First-principles data

| Crystal | Symmetry | System | Functional | Remark | Result |
|---|---|---|---|---|---|
| CdTl2Cl2 | I4/mmm, tetragonal | - | DFT (LDA) | doubtful: it includes the strain energy of another functional's geometry | formation energy -0.54 eV per atom |
| In3Al2N3As2 | R3m | - | DFT-PBEsol | - | lowest optical phonon at the zone centre (negative if imaginary) 27.50 cm⁻¹ |
| HfGaS | P4/nmm | - | DFT-PBEsol | - | volume 16.9 Å³ per atom |
| MnGa12 | Im-3, cubic | - | DFT-PBEsol | - | bulk modulus 76 GPa |
| SrAg2S2 | P-3m1, trigonal | - | DFT-PBEsol | - | hole mass (harmonic mean over directions) 0.312 m_e; shear modulus (Hill average) 26.54 GPa; Young's modulus (Hill average) 70.21 GPa; elastic constant C11 108.5 GPa; elastic constant C12 47.59 GPa |
| KNaCu2Te2 | P-3m1, trigonal | - | DFT-r2SCAN | - | formation energy -0.66 eV per atom |
| LaAuO | P4/nmm | - | DFT-r2SCAN | - | formation energy -2.41 eV per atom |
| SnRuGe | F-43m, cubic | - | AM05 | - | lowest optical phonon at the zone centre (negative if imaginary) 134.6 cm⁻¹ |
| Au2Al3 | P-3m1, trigonal | - | r2SCAN-L | - | formation energy -0.27 eV per atom |
| Pd3Pt3Ag2 | P2/m | - | LDA (VWN) | doubtful: it includes the strain energy of another functional's geometry | energy of mixing from Pt3Ag and Pd3Ag in the R-3m structure -19.88 meV/atom |
| TiCu2Ga | P4/mmm, tetragonal | - | rev-vdW-DF2 | - | density of states within about 0.2 eV of the Fermi level 1.016 states/eV per atom; mean Fermi velocity 3.088 10⁵ m/s |
| K2SrSnS4 | I-42m, tetragonal | - | QSGW | - | theoretical band gap 4.62 eV |
| K2CaIBr3 | Cm, monoclinic | +3% axial strain in the [010] direction | MS0 | - | volume 36.3 Å³ per atom |
| HfGaSe | P4/nmm | - | DFT-HSE06 | without LO-TO splitting | highest zone-center phonon frequency 223 cm⁻¹ |
| CaTc2O8 | P-3m1, trigonal | - | vdW-DF2 | without LO-TO splitting | highest zone-center phonon frequency 894 cm⁻¹ |
| cubic perovskite cesium calcium chloride | - | - | DFT-HSE06 | - | theoretical smallest direct gap 6.864 eV |